Q: What does r²SCAN+rVV10 give for CuBS2 (space group Pna21)?
A: The volume is 14.0 Å³/atom.

Q: What does r²SCAN+rVV10 give for the (11-21) surface of lead bismuth telluride Pb3Bi2Te6 (space group P3112)?
A: The surface energy is 0.40 J/m2.